DFT results

Calculations on amorphous HfZrOxNy (Hf:Zr = 53:47, O:N = 75:25) with r2SCAN+rVV10 (remark: a learned potential made the glass; this method failed its lab check; its conductivities tend to be low) yield an Allen–Feldman κ at 600 K of 1.02 W/(m K). With r2SCAN+rVV10, we obtain for amorphous Si₀.₆₉La₀.₂₅Zr₀.₀₆O₁.₈₇₅ (remark: a learned potential made the glass; this method failed its lab check; its conductivities tend to be low) an Allen–Feldman κ at 600 K of 0.809 W/(m K). Calculations on amorphous Sb20Se60Te20 with r2SCAN+rVV10 (remark: a learned potential made the glass; this method failed its lab check; its conductivities tend to be low) yield an Allen–Feldman κ at 100 K of 0.147 W/(m K), an Allen–Feldman κ at 150 K of 0.154 W/(m K), an Allen–Feldman κ at 200 K of 0.156 W/(m K), an Allen–Feldman κ at 250 K of 0.158 W/(m K), an Allen–Feldman κ at 400 K of 0.159 W/(m K) and an Allen–Feldman κ at 500 K of 0.160 W/(m K). Calculations on amorphous In₀.₆₄Sn₀.₁₈Zn₀.₁₃Si₀.₀₅O₁.₅₅ with r2SCAN+rVV10 (remark: a learned potential made the glass; this method failed its lab check; its conductivities tend to be low) yield an Allen–Feldman κ at 100 K of 0.432 W/(m K), an Allen–Feldman κ at 150 K of 0.569 W/(m K), an Allen–Feldman κ at 200 K of 0.662 W/(m K), an Allen–Feldman κ at 250 K of 0.726 W/(m K), an Allen–Feldman κ at 400 K of 0.822 W/(m K) and an Allen–Feldman κ at 500 K of 0.851 W/(m K). Calculations on amorphous In₁₃Si₂₀Te₆₇ with r2SCAN+rVV10 (remark: a learned potential made the glass; this method failed its lab check; its conductivities tend to be low) yield an Allen–Feldman κ at 100 K of 0.106 W/(m K), an Allen–Feldman κ at 150 K of 0.110 W/(m K), an Allen–Feldman κ at 200 K of 0.112 W/(m K), an Allen–Feldman κ at 250 K of 0.113 W/(m K), an Allen–Feldman κ at 400 K of 0.114 W/(m K) and an Allen–Feldman κ at 500 K of 0.114 W/(m K). With r2SCAN+rVV10, we obtain for amorphous Ga₀.₃₆In₀.₃₃Sn₀.₃₁O₁.₆₆ (remark: a learned potential made the glass; this method failed its lab check; its conductivities tend to be low) an Allen–Feldman κ at 100 K of 0.446 W/(m K), an Allen–Feldman κ at 150 K of 0.589 W/(m K), an Allen–Feldman κ at 200 K of 0.687 W/(m K), an Allen–Feldman κ at 250 K of 0.755 W/(m K), an Allen–Feldman κ at 400 K of 0.862 W/(m K) and an Allen–Feldman κ at 500 K of 0.895 W/(m K). With r2SCAN+rVV10, we obtain for amorphous In34Sn34Zn32 oxide (remark: a learned potential made the glass; this method failed its lab check; its conductivities tend to be low) an Allen–Feldman κ at 600 K of 0.894 W/(m K). With r2SCAN+rVV10, we obtain for amorphous Al₀.₅₃Ba₀.₂₂Hf₀.₁₃Sr₀.₁₂O₁.₃₉₅ (remark: a learned potential made the glass; this method failed its lab check; its conductivities tend to be low) an Allen–Feldman κ at 600 K of 0.763 W/(m K). Calculations on amorphous Se₂₉Si₉Te₆₂ with r2SCAN+rVV10 (remark: a learned potential made the glass; this method failed its lab check; its conductivities tend to be low) yield an Allen–Feldman κ at 600 K of 0.130 W/(m K). Calculations on amorphous SiAlOxNy (Si:Al = 59:41, O:N = 53:47) with r2SCAN+rVV10 (remark: a learned potential made the glass; this method failed its lab check; its conductivities tend to be low) yield an Allen–Feldman κ at 100 K of 0.498 W/(m K), an Allen–Feldman κ at 150 K of 0.789 W/(m K), an Allen–Feldman κ at 200 K of 1.01 W/(m K), an Allen–Feldman κ at 250 K of 1.17 W/(m K), an Allen–Feldman κ at 400 K of 1.46 W/(m K) and an Allen–Feldman κ at 500 K of 1.56 W/(m K). With r2SCAN+rVV10, we obtain for amorphous Ga50Ge30W20 oxide (remark: a learned potential made the glass; this method failed its lab check; its conductivities tend to be low) an Allen–Feldman κ at 600 K of 0.652 W/(m K). Calculations on amorphous Si69Zn31 oxide with r2SCAN+rVV10 (remark: a learned potential made the glass; this method failed its lab check; its conductivities tend to be low) yield an Allen–Feldman κ at 100 K of 0.392 W/(m K), an Allen–Feldman κ at 150 K of 0.520 W/(m K), an Allen–Feldman κ at 200 K of 0.608 W/(m K), an Allen–Feldman κ at 250 K of 0.671 W/(m K), an Allen–Feldman κ at 400 K of 0.785 W/(m K) and an Allen–Feldman κ at 500 K of 0.827 W/(m K). Calculations on amorphous Si₀.₆₆Zn₀.₁₈Al₀.₁₆O₁.₇₄ with r2SCAN+rVV10 (remark: a learned potential made the glass; this method failed its lab check; its conductivities tend to be low) yield an Allen–Feldman κ at 100 K of 0.436 W/(m K), an Allen–Feldman κ at 150 K of 0.604 W/(m K), an Allen–Feldman κ at 200 K of 0.722 W/(m K), an Allen–Feldman κ at 250 K of 0.807 W/(m K), an Allen–Feldman κ at 400 K of 0.959 W/(m K) and an Allen–Feldman κ at 500 K of 1.01 W/(m K). Calculations on amorphous Si–C–N–H (29 at.% Si, 34 at.% C, 18 at.% N and 19 at.% H, 2.584 g/cc) with r2SCAN+rVV10 (remark: a learned potential made the glass; this method failed its lab check; its conductivities tend to be low) yield an Allen–Feldman κ at 600 K of 1.47 W/(m K). With r2SCAN+rVV10, we obtain for amorphous Sn₀.₅Ge₀.₃W₀.₂O₂.₂ (remark: a learned potential made the glass; this method failed its lab check; its conductivities tend to be low) an Allen–Feldman κ at 600 K of 0.626 W/(m K). With r2SCAN+rVV10, we obtain for amorphous Si₀.₅₇Ca₀.₄₃O₁.₅₇ (remark: a learned potential made the glass; this method failed its lab check; its conductivities tend to be low) an Allen–Feldman κ at 100 K of 0.450 W/(m K), an Allen–Feldman κ at 150 K of 0.603 W/(m K), an Allen–Feldman κ at 200 K of 0.701 W/(m K), an Allen–Feldman κ at 250 K of 0.767 W/(m K), an Allen–Feldman κ at 400 K of 0.880 W/(m K) and an Allen–Feldman κ at 500 K of 0.919 W/(m K). Calculations on amorphous Ge15Te45Se40 with r2SCAN+rVV10 (remark: a learned potential made the glass; this method failed its lab check; its conductivities tend to be low) yield an Allen–Feldman κ at 600 K of 0.128 W/(m K). Calculations on amorphous As₂₇Ge₄₂Se₃₁ with r2SCAN+rVV10 (remark: a learned potential made the glass; this method failed its lab check; its conductivities tend to be low) yield an Allen–Feldman κ at 600 K of 0.211 W/(m K). Calculations on amorphous Ti₀.₈₅Pb₀.₀₈Nb₀.₀₇O₁.₉₅₅ with r2SCAN+rVV10 (remark: a learned potential made the glass; this method failed its lab check; its conductivities tend to be low) yield an Allen–Feldman κ at 600 K of 1.29 W/(m K). With r2SCAN+rVV10, we obtain for amorphous Zr51Ti49 oxide (remark: a learned potential made the glass; this method failed its lab check; its conductivities tend to be low) an Allen–Feldman κ at 100 K of 0.498 W/(m K), an Allen–Feldman κ at 150 K of 0.730 W/(m K), an Allen–Feldman κ at 200 K of 0.901 W/(m K), an Allen–Feldman κ at 250 K of 1.02 W/(m K), an Allen–Feldman κ at 400 K of 1.22 W/(m K) and an Allen–Feldman κ at 500 K of 1.28 W/(m K). Calculations on amorphous Al2O3-HfO2-Ta2O5 (molar ratio 40.9:48.5:10.6) with r2SCAN+rVV10 (remark: a learned potential made the glass; this method failed its lab check; its conductivities tend to be low) yield an Allen–Feldman κ at 600 K of 1.08 W/(m K). With r2SCAN+rVV10, we obtain for amorphous Al57Si43 oxide (remark: a learned potential made the glass; this method failed its lab check; its conductivities tend to be low) an Allen–Feldman κ at 600 K of 1.33 W/(m K). With r2SCAN+rVV10, we obtain for amorphous As₃₈Ge₂₇Se₃₅ (remark: a learned potential made the glass; this method failed its lab check; its conductivities tend to be low) an Allen–Feldman κ at 600 K of 0.169 W/(m K). Calculations on amorphous Zn₀.₄₄Si₀.₃W₀.₂In₀.₀₆O₁.₇₃ with r2SCAN+rVV10 (remark: a learned potential made the glass; this method failed its lab check; its conductivities tend to be low) yield an Allen–Feldman κ at 600 K of 0.659 W/(m K).